| crystal | system | method | remark | result |
|---|---|---|---|---|
| HCl-treated α-cristobalite SiO$_{2}$(101), 4.9 single silanols and 4.9 added HCl per nm² | one impact of a neutral 50 eV Ar atom, incident along the normal, aimed at a point 0.1 Å from the highest Si atom, on a line that passes 1.42 Å from Cl 2.3 Å above the top and 0.07 Å from H 0.8 Å above the top, slab at 0 K | PBEsol on r2SCAN geometries | not checked against measurements; a longer run might end differently; one trajectory, not a mean | ΔE$_{lasting}$ = E(relaxed slab with Ar) + E(whatever left it, at rest) − E(untouched slab) − E(free Ar) 4.91 eV |
| clean amorphous Al$_{2}$O$_{3}$ surface | one impact of a neutral 50 eV Ar atom, incident along the normal, aimed at a point 0.1 Å from the highest Al atom, on a line that passes 0.10 Å from Al 0.5 Å below the top and 1.69 Å from O at the top, slab at 0 K | r2SCAN | not checked against measurements; one trajectory, not a mean; a learned potential made the glass; too near zero to tell its sign | ΔE from the pre-impact slab and free projectile to the relaxed slab and everything that left it, at rest 0.08 eV |
| bare Mo(110) | one impact of a neutral 75 eV Ar atom, incident along the normal, on a line that passes 0.87 Å from Mo at the top and 0.84 Å from Mo 2.1 Å below the top, slab at 0 K | PBEsol on r2SCAN geometries | not checked against measurements; not converged with the k-mesh; one trajectory, not a mean | ΔE from the pre-impact slab and free projectile to the relaxed slab and everything that left it, at rest 8.47 eV |
| Si(100)-(2×1):F with one F per dimer Si atom | one impact of a neutral 75 eV Ar atom, incident along the normal, aimed at a point 0.1 Å from the highest atom, which is F, on a line that passes 0.11 Å from F 1.5 Å above the top and 0.60 Å from Si at the top, slab at 0 K | PBEsol on r2SCAN geometries | not checked against measurements; an atom ended towards the impact's periodic image; the slab is thin for this impact; not converged with the k-mesh; one trajectory, not a mean | ΔE from the pre-impact slab and free projectile to the relaxed slab and everything that left it, at rest 15.43 eV |